Calculated properties

With r2SCAN+rVV10, we obtain for Co 5-mer on clean Si(100) reconstructed p(2×2) with buckled dimers (energetically best mounded or standing shape) (remark: an atom lies within the surface) a net Hirshfeld spin moment on the cluster of 3.9 μB. Calculations on Nb in place of one Co atom 1.9 Å below the ferromagnetic Co(0001) surface with r2SCAN+rVV10 on rescaled rev-vdW-DF2 geometries (remark: the same calculation in rev-vdW-DF2 missed its lab check on pure metals) yield a substitution energy (Nb taken from solid Nb, Co returned to ferromagnetic solid Co) of 0.64 eV and a segregation energy (from the like site 4.0 Å deep, negative if this site is favored) of -0.05 eV. Calculations on a F-on-O substitution (FO) in hafnon (HfSiO4) (net magnetization 1 μB (q = 0), 0 μB (q = -1)) with HSE06 + one-dimensional multiphonon theory (remark: one charge is never the lowest (negative U); such values missed their lab check badly, and real capture can be far faster) yield a direct multiphonon capture cross-section at 300 K (electron capture at charge 0) of 2.1e-15 cm², a direct multiphonon capture cross-section at 150 K (electron capture at charge 0) of 2.2e-15 cm², a direct multiphonon capture cross-section at 450 K (electron capture at charge 0) of 2.2e-15 cm², a direct multiphonon capture coefficient at 300 K (electron capture at charge 0) of 9.8e-09 cm³/s and an activation energy of the capture cross-section near 300 K (electron capture at charge 0) of 0.00 eV. With r2SCAN, we obtain for Mn diffusion along the (11-24)[1-100] symmetric tilt grain boundary in hcp Ru (remark: this method missed its lab check) a segregation energy from its most stable site in bulk Ru (negative if bound) of -0.39 eV. Calculations on a complex of a Cl-on-O substitution and a vacancy on the Zr sublattice (ClO–VZr) in monoclinic ZrO2 (space group P2_1/c, monoclinic) (q = -1, 3-fold coordinated O site, host O–Zr bond lengths 2.05–2.16 Å) with r2SCAN (remark: such values missed their lab check) yield an initial-state O 1s binding-energy shift from the perfect crystal (one atom 3.2 Å from the defect's centre, the 3rd highest in value of 4 sorts there) of 0.03 eV, an initial-state O 1s binding-energy shift from the perfect crystal (one atom 3.2 Å from the defect's centre, the 2nd highest in value of 4 sorts there) of 0.09 eV, an initial-state O 1s binding-energy shift from the perfect crystal (one atom 3.2 Å from the defect's centre, the highest in value of 4 sorts there) of 0.15 eV, an initial-state O 1s binding-energy shift from the perfect crystal (one atom 3.3 Å from the defect's centre) of -0.16 eV, an initial-state O 1s binding-energy shift from the perfect crystal (one atom 3.4 Å from the defect's centre) of -0.89 eV and an initial-state O 1s binding-energy shift from the perfect crystal (one atom 3.5 Å from the defect's centre) of -0.10 eV. Calculations on the reaction Hf-O + NH3 → Hf-NH2 + H-O of one molecule with one Hf-O bond in amorphous-phase HfAl2O5 (lowest located in a site search for this bond type) with PBE0-D3(BJ) on r2SCAN+rVV10 geometries (remark: barely checked against measurements; a learned potential made the glass; probably about 0.2 eV too low, to judge by coupled cluster on molecules; the search is unsure in glasses with a metal; the molecule may have easier ways to react; the attacked bond doesn't fully break; a higher saddle may lie on the way) yield a transition-state energy (relative to the free gas and the empty glass) of -0.06 eV. With r2SCAN-D4/SMD//B3LYP-D4, we obtain for Si–O bond cleavage in the silicon oxynitride cluster model Si(OSiH3)2(NH2)-OSiH3 by H3PO4 in aqueous solution (3 additional explicit water molecules, 1 M etchant, associative mechanism, second alternative to the lowest pathway found) (remark: this method missed its lab check) a Gibbs energy barrier at 25 °C (largest rise from the reactants or any minimum reached first) of 56.6 kJ/mol. With HSE06 on r2SCAN geometries, we obtain for a Zn atom (neighbours O at 1.95, 1.99 and 2.01 Å; H at 1.76 Å; nearest metal Ga at 3.00 Å; 1.76 Å from the defect) at an O vacancy holding one H (charge 0; as H on metal; the missing O was bonded to 2 Ga and 1 Zn; nearest metals Ga at 1.8 Å, Zn at 2.0 Å, Ga at 2.4 Å, Ga at 2.6 Å and Zn at 3.2 Å) in amorphous gallium zinc oxide with an atomic Ga:Zn ratio of 2:1 (remark: not checked against measurements; a learned potential made the glass; it may ionize in a larger cell; the isotropic part lacks core polarization; this form is never the stable one in HSE06) an isotropic ⁶⁷Zn hyperfine coupling of 65.0 MHz, a principal ⁶⁷Zn hyperfine value (smallest in size) of 61.0 MHz, a principal ⁶⁷Zn hyperfine value (middle in size) of 61.9 MHz and a principal ⁶⁷Zn hyperfine value (largest in size) of 72.2 MHz. Calculations on Al(CH3CH(CH2)CH3)3 adsorbed on Al-terminated NiAl(100) with detailed balance with unit sticking on optB88-vdW//rev-vdW-DF2 (remark: the same calculation in rev-vdW-DF2 missed its lab check on binding energies; some starts fell apart, so it may be short-lived) yield a log10 of the desorption rate constant in s⁻¹ (200 °C) of -1.4, a log10 of the desorption rate constant in s⁻¹ (300 °C) of 2.2 and a log10 of the desorption rate constant in s⁻¹ (400 °C) of 4.6. With rev-vdW-DF2//r2SCAN+rVV10, we obtain for the reaction OH* + AcOH → OAc* + H2O (surface group's replacement) on hydroxyl-covered (0001) face of hexagonal La2O3 with an areal density of 10.0 OH nm⁻² (slab model with a 1.20 nm² lateral cell) (remark: not checked against measurements) a reaction energy (from the separated reactants to the separated products, at the best site found) of -0.85 eV. With RPBE on rescaled r2SCAN geometries, we obtain for the bound P–vacancy pair, with the vacancy on the Al site, in RhAl (space group Pm-3m, cubic) (P with 8 Rh and 6 Al neighbors) (remark: not checked against measurements; the small cell strains the interstitial, raising its energy) a binding energy of interstitial P to the vacancy (positive if they attract, without zero-point energy) of 4.38 eV and a binding energy of interstitial P to the vacancy (positive if they attract, with zero-point energy from r2SCAN) of 4.42 eV. Calculations on missing oxygen atom in amorphous In-Ga oxide with an In-to-Ga atomic ratio of 3:1 (E_F at the CBM, referenced to ½O2) with r2SCAN (remark: a learned potential made the glass; not checked against measurements) yield a standard deviation over samples of the lowest formation energy plus long-range migration barrier (charge +2) of 0.17 eV. Calculations on one Kr atom in amorphous-phase Ga2O3 with rev-vdW-DF2 on r2SCAN+rVV10 geometries (remark: not checked against measurements; a learned potential made the glass; in some cells a lower path may be missing, or the barrier is only a lower bound for its path) yield a barrier to permeation (highest point of the easiest path through the glass, relative to the free gas, median over 5 cells) of 4.79 eV and a barrier to diffusion (highest point of the easiest path through the glass, relative to the lowest site, median over 5 cells) of 3.66 eV. Calculations on the aqueous cleavage of the Ge-O bond of Ge(OH)3-OSiH3 (a cluster model of SiGe's oxide) by acid hydrolysis with H3O⁺ (4 further explicit waters, etchant at 1 mol/L, associative path) with ωB97M-V/C-PCM//B3LYP-D4 (remark: this method missed its lab check; probably too high, as the hydronium must stay beside the bond) yield a Gibbs energy of the product complex relative to the separated reactants (25 °C) of 41.9 kJ/mol. With rev-vdW-DF2, we obtain for an ordered monolayer of the amine C12H27N (R-NH2 → RNH2*, R = dodecyl) on bare Au(111) substrate (remark: this kind of calculation missed its lab check; without the herringbone reconstruction; at one density or more, not every molecule is bonded to the surface) a packing density with the lowest energy per molecule (out of 3.92, 4.58 and 5.49) of 5.49 molecules/nm². With LAK on r2SCAN geometries, we obtain for a Ga atom (with a share of the trapped electrons; neighbours O at 1.86, 1.87 and 1.89 Å; nearest metal In at 2.54 Å; 3.36 Å from the defect) at interstitial H (charge -1; as a hydroxyl; nearest metals Ga at 2.4 Å, Ga at 2.7 Å, Ga at 2.7 Å, In at 2.7 Å and In at 2.8 Å) in In-Ga-Zn oxide (amorphous, 1:3:2 metal atomic ratio) (remark: such values missed their lab check; a learned potential made the glass; metals trap two of the electrons, and in HSE06 such forms are almost never as stable as charge +1) a quadrupole coupling C_Q of ⁷¹Ga of -15.1 MHz and a field-gradient asymmetry η of 0.62. With B2GP-PLYP-D3(BJ)//ωB97X-D3(BJ), we obtain for gaseous La(vinyl)3 (name: trivinyllanthanum) (remark: not checked against measurements) a vertical ionization energy of 8.36 eV, an adiabatic ionization energy (the cation is rearranged) of 4.61 eV, a vertical electron affinity of 0.28 eV, an adiabatic electron affinity of 0.43 eV and an anion vertical detachment energy of 0.55 eV. With r2SCAN, we obtain for the (01-12) surface of WC (space group P-6m2) (WC-type structure, 16.1 Å slab, with a stepped cut in a cell of 5.79 × 5.82 Å, on one of the slab's two faces, for the C atom 1.48 Å below the outermost atom) (remark: r2SCAN probably overstates the clean faces' magnetism) a Bader charge of -1.44 e and a shortest C-W distance of 2.107 Å. Calculations on the gas-phase protolysis Nb((CH3)3CN)(N(CH3)2)3 + CH3OH → Nb((CH3)3CN)(N(CH3)2)2(CH3O) + HN(CH3)2 with r2SCAN-D4//ωB97X-D3(BJ) (remark: the same calculation in ωB97M-V missed its lab check on transition metals' reaction enthalpies) yield a reaction enthalpy at 298 K of -59.0 kJ/mol. Calculations on a neutral Sc atom on Ga's site in clean GaN(000-1)-2×2 with Ga adatoms (1.05 nm² cell) with HSE06-D3(BJ)//r2SCAN+rVV10 (remark: r2SCAN+rVV10 missed its lab check) yield a segregation energy from the sixth atomic layer to an adatom's place (negative if favourable) of -1.57 eV, a segregation energy from the sixth atomic layer to the second atomic layer (negative if favourable) of -1.33 eV and a segregation energy from the sixth atomic layer to the fourth atomic layer (negative if favourable) of -0.04 eV. With r2SCAN, we obtain for a complex of a F-on-O substitution and a Zn-on-Al substitution (FO–ZnAl) in corundum (Al2O3) (charge -2, atom: Al with 1 F at 1.77 Å and 5 O at 1.89 to 2.05 Å, 1.8 Å from the defect) a Bader charge of Al (ground state) of 2.51 e and a change in the Bader charge of Al (from the perfect crystal) of -0.01 e. With HISS, we obtain for a Re-on-Mg substitution (ReMg) in MgO (space group Fm-3m, cubic) (net magnetization 2 μB (q = +3), 3 μB (q = +2)) (remark: the carrier changes its orbital on the way; such barriers missed their lab check, and real ones can be far lower) a Marcus capture barrier (hole capture at charge +2) of 0.01 eV. With binary-encounter-Bethe (BEB) theory on G0W0 levels//ωB97X-D3(BJ), we obtain for gaseous SiF2BrI (name: bromodifluoroiodosilane) (remark: not checked against measurements) an electron energy at the peak of the ionization cross section of 72 eV. Calculations on an O atom (bonded to 2 In and 2 Ga; 3.35 Å from the defect) at an O vacancy with one H 2.2 Å away (charge -1; as H on metal; the missing O was bonded to 2 In and 1 Ga; the metals nearest to the vacant site are In at 1.4 Å, In at 1.9 Å, Ga at 2.9 Å, Zn at 3.0 Å and Ga at 3.1 Å) in low-density a-InGaZnO4 (ρ = 5.53 g/cm³) with LAK on r2SCAN geometries (remark: such values missed their lab check; a learned potential made the glass; it may ionize in a larger cell; metals trap two of the electrons, and in HSE06 such forms are almost never as stable as charge +1) yield a quadrupole coupling C_Q of ¹⁷O of -2.85 MHz.